Relaxed structures from a DFT study of OH adsorbed on Ni-terminated δ-Ni2Si(100) (axes b < a < c) precovered with 15.3 Si per nm²

They can include metastable forms and reference structures, such as a clean host or a free molecule. Learned potentials proposed many of the starting structures, and made any amorphous part.

A slab (HNi48OSi40), relaxed in rev-vdW-DF2 with the first 32 atoms held:
90
Lattice="10.2355 0 0 -0.551 10.2207 0 0 0 25" pbc="T T F"
Ni 0.311 1.679 6
Ni 7.85 4.234 6
Ni 5.154 6.789 6
Ni 2.457 9.344 6
Ni 4.737 0.949 6.646
Ni 2.041 3.504 6.646
Ni 9.58 6.059 6.646
Ni 6.883 8.614 6.646
Si 9.008 0.055 6.872
Si 6.311 2.61 6.872
Si 3.615 5.165 6.872
Si 0.918 7.72 6.872
Si 2.542 1.332 7.232
Si -0.155 3.887 7.232
Si 7.384 6.443 7.232
Si 4.687 8.998 7.232
Ni 8.507 2.226 7.459
Ni 5.81 4.782 7.459
Ni 3.114 7.337 7.459
Ni 0.417 9.892 7.459
Ni 6.777 0.401 8.104
Ni 4.081 2.956 8.104
Ni 1.384 5.511 8.104
Ni 8.923 8.067 8.104
Ni 0.762 2.154 8.508
Ni 8.3 4.709 8.508
Ni 5.604 7.264 8.508
Ni 2.907 9.819 8.508
Ni 9.268 0.329 9.154
Ni 6.571 2.884 9.154
Ni 3.874 5.439 9.154
Ni 1.178 7.994 9.154
Si 5.002 1.229 9.325
Si 2.302 3.787 9.298
Si 9.847 6.342 9.317
Si 7.148 8.89 9.281
Si 8.778 2.481 9.729
Si 6.051 5.069 9.729
Si 3.366 7.62 9.694
Si 0.694 10.161 9.695
Ni 2.8 1.605 9.911
Ni 0.111 4.168 9.899
Ni 7.65 6.725 9.902
Ni 4.938 9.269 9.907
Ni 7.254 0.856 10.616
Ni 4.509 3.464 10.618
Ni 1.886 6.05 10.679
Ni 9.441 8.604 10.679
Ni 7.816 4.198 10.987
Ni 0.252 1.527 11.13
Ni 5.003 6.719 11.135
Ni 2.327 9.184 11.196
Ni 6.863 8.567 11.529
Ni 4.663 0.872 11.607
Ni 1.984 3.494 11.563
Ni 9.505 6.002 11.568
Si 6.216 2.509 11.898
Si 2.447 1.294 12.131
Si 10.009 3.81 12.124
Si 3.536 5.089 12.086
Si 7.306 6.394 12.136
Si 0.816 7.616 12.078
Si 4.664 8.906 12.133
Si 8.392 10.185 12.084
Ni 8.411 2.255 12.457
Ni 5.858 4.691 12.469
Ni 3.16 7.283 12.875
Ni 0.383 9.908 12.868
Ni 6.738 0.25 13.099
Ni 3.957 2.89 13.101
Ni 1.184 5.429 13.115
Ni 8.815 7.955 13.093
Si 2.497 9.371 13.646
Si 0.094 1.604 13.831
Si 5.094 6.532 13.855
Si 1.814 3.317 14.112
Si 7.548 3.879 14.116
Si 4.666 0.852 14.166
Si 9.218 5.668 14.172
Si 6.702 8.34 14.158
Si 8.108 1.62 14.729
Si 5.26 4.316 14.742
Si 1.8 7.052 14.711
Si 0.162 8.828 14.93
Si 6.516 0.017 15.518
Si 3.718 2.656 15.521
Si 8.509 7.516 15.523
Si 0.931 5.029 15.576
O 0.527 9.993 16.098
H 0.159 9.81 16.98

A slab (HNi48OSi40), relaxed in rev-vdW-DF2 with the first 32 atoms held:
90
Lattice="10.2355 0 0 -0.551 10.2207 0 0 0 25" pbc="T T F"
Ni 0.311 1.679 6
Ni 7.85 4.234 6
Ni 5.154 6.789 6
Ni 2.457 9.344 6
Ni 4.737 0.949 6.646
Ni 2.041 3.504 6.646
Ni 9.58 6.059 6.646
Ni 6.883 8.614 6.646
Si 9.008 0.055 6.872
Si 6.311 2.61 6.872
Si 3.615 5.165 6.872
Si 0.918 7.72 6.872
Si 2.542 1.332 7.232
Si -0.155 3.887 7.232
Si 7.384 6.443 7.232
Si 4.687 8.998 7.232
Ni 8.507 2.226 7.459
Ni 5.81 4.782 7.459
Ni 3.114 7.337 7.459
Ni 0.417 9.892 7.459
Ni 6.777 0.401 8.104
Ni 4.081 2.956 8.104
Ni 1.384 5.511 8.104
Ni 8.923 8.067 8.104
Ni 0.762 2.154 8.508
Ni 8.3 4.709 8.508
Ni 5.604 7.264 8.508
Ni 2.907 9.819 8.508
Ni 9.268 0.329 9.154
Ni 6.571 2.884 9.154
Ni 3.874 5.439 9.154
Ni 1.178 7.994 9.154
Si 5.003 1.228 9.326
Si 2.303 3.784 9.281
Si 9.848 6.341 9.313
Si 7.151 8.891 9.298
Si 8.78 2.482 9.728
Si 6.049 5.067 9.731
Si 3.368 7.627 9.695
Si 0.686 10.159 9.695
Ni 2.8 1.598 9.907
Ni 0.112 4.167 9.901
Ni 7.649 6.724 9.898
Ni 4.945 9.269 9.914
Ni 7.261 0.857 10.62
Ni 4.508 3.458 10.617
Ni 1.895 6.058 10.68
Ni 9.437 8.596 10.681
Ni 7.816 4.194 10.989
Ni 0.245 1.527 11.136
Ni 4.998 6.718 11.138
Ni 2.301 9.201 11.195
Ni 1.991 3.482 11.526
Ni 4.661 0.867 11.61
Ni 9.525 5.984 11.558
Ni 6.875 8.555 11.563
Si 6.213 2.506 11.899
Si 2.447 1.308 12.131
Si -0.206 3.806 12.135
Si 3.522 5.095 12.095
Si 7.315 6.364 12.123
Si 0.823 7.608 12.088
Si 4.651 8.895 12.133
Si 8.383 10.192 12.084
Ni 8.411 2.267 12.48
Ni 5.848 4.684 12.459
Ni 3.126 7.3 12.895
Ni 0.356 9.94 12.874
Ni 6.717 0.272 13.102
Ni 3.93 2.914 13.097
Ni 1.261 5.393 13.082
Ni 8.858 7.861 13.112
Si 2.475 9.395 13.632
Si 5.1 6.556 13.817
Si 0.058 1.607 13.865
Si 7.522 3.913 14.125
Si 6.714 8.372 14.101
Si 4.642 0.882 14.156
Si 1.779 3.319 14.162
Si 9.222 5.683 14.182
Si 5.234 4.349 14.736
Si 0.196 8.578 14.715
Si 8.073 1.653 14.758
Si 2.082 7.067 14.995
Si 6.493 0.018 15.509
Si 3.713 2.678 15.522
Si 0.886 5.096 15.526
Si 8.464 7.593 15.579
H 3.721 8.157 16.192
O 3.097 7.411 16.282

A slab (HNi48OSi40), relaxed in rev-vdW-DF2 with the first 32 atoms held:
90
Lattice="10.2355 0 0 -0.551 10.2207 0 0 0 25" pbc="T T F"
Ni 0.311 1.679 6
Ni 7.85 4.234 6
Ni 5.154 6.789 6
Ni 2.457 9.344 6
Ni 4.737 0.949 6.646
Ni 2.041 3.504 6.646
Ni 9.58 6.059 6.646
Ni 6.883 8.614 6.646
Si 9.008 0.055 6.872
Si 6.311 2.61 6.872
Si 3.615 5.165 6.872
Si 0.918 7.72 6.872
Si 2.542 1.332 7.232
Si -0.155 3.887 7.232
Si 7.384 6.443 7.232
Si 4.687 8.998 7.232
Ni 8.507 2.226 7.459
Ni 5.81 4.782 7.459
Ni 3.114 7.337 7.459
Ni 0.417 9.892 7.459
Ni 6.777 0.401 8.104
Ni 4.081 2.956 8.104
Ni 1.384 5.511 8.104
Ni 8.923 8.067 8.104
Ni 0.762 2.154 8.508
Ni 8.3 4.709 8.508
Ni 5.604 7.264 8.508
Ni 2.907 9.819 8.508
Ni 9.268 0.329 9.154
Ni 6.571 2.884 9.154
Ni 3.874 5.439 9.154
Ni 1.178 7.994 9.154
Si 5.005 1.231 9.307
Si 2.301 3.791 9.297
Si 9.851 6.349 9.338
Si 7.154 8.892 9.291
Si 8.784 2.491 9.693
Si 6.06 5.063 9.73
Si 3.364 7.626 9.702
Si 0.691 10.16 9.697
Ni 2.804 1.606 9.89
Ni 0.108 4.177 9.899
Ni 7.654 6.725 9.9
Ni 4.949 9.277 9.895
Ni 7.291 0.874 10.644
Ni 4.51 3.461 10.624
Ni 1.867 6.068 10.693
Ni 9.45 8.598 10.696
Ni 7.807 4.127 11.028
Ni 0.209 1.524 11.101
Ni 4.985 6.687 11.143
Ni 2.271 9.166 11.232
Ni 6.839 8.555 11.54
Ni 4.655 0.866 11.578
Ni 1.952 3.465 11.556
Ni 9.474 5.984 11.599
Si 6.219 2.494 11.905
Si 2.441 1.291 12.101
Si 9.971 3.793 12.107
Si 3.514 5.066 12.071
Si 7.263 6.358 12.112
Si 4.62 8.889 12.101
Si 8.364 10.18 12.111
Si 0.775 7.588 12.154
Ni 5.848 4.66 12.514
Ni 8.421 2.236 12.663
Ni 3.129 7.27 12.856
Ni 0.35 9.944 12.866
Ni 6.685 0.238 13.1
Ni 3.955 2.885 13.092
Ni 1.19 5.353 13.102
Ni 8.746 7.906 13.107
Si 2.446 9.342 13.672
Si 0.148 1.65 13.775
Si 5.061 6.532 13.838
Si 4.584 0.837 14.146
Si 1.839 3.307 14.136
Si 6.638 8.368 14.132
Si 7.479 3.956 14.177
Si 9.217 5.705 14.208
Si 1.829 6.976 14.708
Si 0.122 8.601 14.699
Si 7.713 1.622 14.776
Si 5.195 4.346 14.784
O 9.427 1.36 15.371
Si 3.701 2.638 15.527
Si 0.884 5.003 15.58
Si 8.412 7.575 15.576
Si 5.742 10.155 15.566
H 9.615 0.521 15.862

A slab (HNi48OSi40), relaxed in rev-vdW-DF2 with the first 32 atoms held:
90
Lattice="10.2355 0 0 -0.551 10.2207 0 0 0 25" pbc="T T F"
Ni 0.311 1.679 6
Ni 7.85 4.234 6
Ni 5.154 6.789 6
Ni 2.457 9.344 6
Ni 4.737 0.949 6.646
Ni 2.041 3.504 6.646
Ni 9.58 6.059 6.646
Ni 6.883 8.614 6.646
Si 9.008 0.055 6.872
Si 6.311 2.61 6.872
Si 3.615 5.165 6.872
Si 0.918 7.72 6.872
Si 2.542 1.332 7.232
Si -0.155 3.887 7.232
Si 7.384 6.443 7.232
Si 4.687 8.998 7.232
Ni 8.507 2.226 7.459
Ni 5.81 4.782 7.459
Ni 3.114 7.337 7.459
Ni 0.417 9.892 7.459
Ni 6.777 0.401 8.104
Ni 4.081 2.956 8.104
Ni 1.384 5.511 8.104
Ni 8.923 8.067 8.104
Ni 0.762 2.154 8.508
Ni 8.3 4.709 8.508
Ni 5.604 7.264 8.508
Ni 2.907 9.819 8.508
Ni 9.268 0.329 9.154
Ni 6.571 2.884 9.154
Ni 3.874 5.439 9.154
Ni 1.178 7.994 9.154
Si 4.995 1.22 9.27
Si 2.3 3.785 9.306
Si 9.844 6.336 9.306
Si 7.146 8.89 9.31
Si 8.776 2.503 9.712
Si 6.066 5.064 9.722
Si 3.372 7.613 9.704
Si 0.681 10.158 9.724
Ni 2.796 1.611 9.896
Ni 0.114 4.173 9.914
Ni 7.65 6.724 9.902
Ni 4.952 9.268 9.909
Ni 7.263 0.879 10.624
Ni 4.526 3.466 10.621
Ni 1.862 6.033 10.678
Ni 9.405 8.552 10.653
Ni 7.811 4.191 11.037
Ni 0.289 1.634 11.067
Ni 5.083 6.766 11.085
Ni 2.417 9.262 11.108
Ni 4.716 0.926 11.507
Ni 2.028 3.53 11.595
Ni 9.575 6.05 11.589
Ni 6.89 8.606 11.603
Si 6.264 2.557 11.934
Si 8.976 0.011 11.984
Si 3.572 5.132 12.01
Si 0.871 7.664 12.042
Si 2.526 1.319 12.133
Si -0.191 3.843 12.147
Si 7.33 6.408 12.125
Si 4.655 8.968 12.149
Ni 8.494 2.218 12.519
Ni 5.806 4.763 12.505
Ni 0.422 9.899 12.549
Ni 3.106 7.323 12.663
Ni 6.624 0.387 13.11
Ni 4.087 2.811 13.101
Ni 8.792 7.976 13.235
Ni 1.256 5.357 13.309
Si 9.182 5.721 13.89
Si 2.328 9.257 13.938
Si 0.119 1.452 13.991
Si 1.856 3.229 14.012
Si 4.989 6.585 13.989
Si 7.559 3.921 14.076
Si 6.662 8.408 14.077
Si 4.562 0.775 14.262
Si 8.057 1.657 14.764
Si 5.279 4.307 14.756
Si 0.034 9.372 14.78
Si 2.763 7.102 14.96
Si 3.673 2.701 15.509
Si 0.711 6.07 15.514
Si 5.971 10.203 15.527
Si 8.981 7.563 15.665
H 1.392 4.324 16.803
O 0.698 5.008 16.788
